First-principles data

| formula | symmetry | experiment | theory | remark | result |
|---|---|---|---|---|---|
| Co₅RuMoW | C2 | - | PET-OMat-S (machine-learned potential) | - | shear sound speed (polycrystalline) 3.307 km s⁻¹; Debye temperature from elastic constants 478.8 K |
| Al₃Pt₂ | P3̄m1 | a = 4.208, c = 5.172 Å (Ni2Al3 type); Al3Pt2 (phase not stated): density = 9.862 g/cm³ (phase stable below 1794 K, X-ray) | GGA-PBEsol | - | cell parameter a 4.202 Å; unit-cell parameter c 5.187 Å; volumetric mass density 9.862 g/cc; average nearest-neighbor distance 2.514 Å |
| Sn₃ZnBa | I4mm | - | r²SCAN | - | volumetric mass density 6.456 g/cc; average nearest-neighbor distance 2.948 Å; cell parameter a 5.172 Å; unit-cell parameter c 10.75 Å; mean distance between the zinc site and the 5 closest atoms 2.792 Å |
| BiYLa₂Te₂ | Imm2 | - | GGA-PBEsol | without LO-TO splitting | ω_max(Γ) 158 cm-1 |